Calculated properties

Calculations on a C atom (in C2H3O2; bonded to 2 O and C, and to C of the surface) of reacted acetic acid (split into C2H3O2 (on C) and H (on C)) on (2×1)-reconstructed bare diamond(100) surface with unbuckled dimers (surface coverage 0.99 nm⁻²) with r²SCAN+rVV10 (remark: other products may be lower) yield a shortest bond length C-O of 1.45 Å, a longest bond length C-O of 1.48 Å, a bond length C-C of 1.49 Å, a bond length C-C (to the surface) of 1.54 Å and a height above the adsorbate-free surface's top heavy atom of 1.5 Å.